First-principles data

gas-phase dissociative electron attachment e⁻ + MoCl5(SMe2) → MoCl5⁻ + Me2S / B2GP-PLYP-D3(BJ)//ωB97X-D3(BJ) (remark: not checked against measurements) / thermochemical threshold energy at 0 K: -2.99 eV
the gas-phase reaction ZnCl2(C2H4) → ZnCl2 + C2H4 / a collision-limit estimate on r2SCAN-D4//PBE0-D3(BJ) (remark: not checked against measurements; a ligand is only loosely held) / log10 of an upper bound on the high-pressure rate constant in s⁻¹ (200 °C): 12.1 / log10 of an upper bound on the high-pressure rate constant in s⁻¹ (300 °C): 12.8
wurtzite AlN co-doped with Mg (8.33% of cation sites) and Ti (8.33% of cation sites), zero pressure, one Al40Mg4Ti4N48 SQS, single-domain state / r2SCAN+rVV10 (remark: not checked against measurements) / piezoelectric constant e33: 1.83 C/m² / piezoelectric constant e31: -0.60 C/m² / piezoelectric constant e15: -0.27 C/m² / piezoelectric constant e31,f of a clamped film: -1.28 C/m²
Σ3 (112)[1-10] symmetric tilt CSL boundary in CsCl-type RhAl with Al substituted by Mn, 1 solute atom per 0.87 nm² / RPBE (remark: not checked against measurements) / Rice-Wang change in the work of separation per solute atom (negative if embrittling) (solute at its most stable site on either fracture surface): 0.16 eV
(10-14) facet of NiCl2, reaction Ni(NMe3)* + NMe3(g) → Ni(NMe3)2* at a top Ni atom (originally bonded to 5 Cl), surface unit cell of 1.44 nm² / ωB97M-V//r2SCAN+rVV10 (remark: not checked against measurements) / reaction energy of the ligand's uptake: 0.02 eV
a-InGaZnO4 model prepared by cooling at 270 K/ps, O atom (neighbours Ga at 1.87 Å (which has 4 O), Ga at 2.04 Å (5 O), Zn at 2.24 Å (5 O), In at 2.25 Å (6 O), Zn at 2.48 Å (3 O); 3.72 Å from the defect) at an O vacancy (charge 0; the missing O was bonded to 1 In and 2 Zn; nearest metals Zn at 1.4 Å, In at 1.7 Å, Zn at 1.8 Å, In at 3.2 Å and Zn at 3.5 Å) / LAK with a full core hole on r2SCAN geometries (remark: such values missed their lab check; a learned potential made the glass; the structure isn't a minimum in HSE06) / shift of the onset of the O K-edge absorption (relative to the same atom without the defect): -0.20 eV / shift of the centroid of the O K-edge absorption (relative to the same atom without the defect): 0.00 eV
C (Fd-3m), interstitial Ag / G0W0@r2SCAN + r2SCAN relaxation energies (remark: a lower state may be missing; not converged with the cell's size; less sure for a partly filled d or f shell; the host's gap may be too narrow; not checked against measurements) / transition level above valence band (+1/0): 2.33 eV / transition level above valence band (0/-1): 3.82 eV
diamond cubic Si, Al-vacancy pair (Al_Si–V_Si), charge 0, spin 1/2, about C2h symmetry, nucleus: Si with 3 Si at 2.36 to 2.40 Å and 1 Al at 2.77 Å, with the most spin, mean of 2 alike / DD-PBE0 on HSE06 geometries (remark: sensitive to the k-mesh; the isotropic part lacks core polarization) / isotropic ²⁹Si hyperfine coupling a: -143 MHz / axial ²⁹Si hyperfine coupling b (A∥ = a + 2b): -18.0 MHz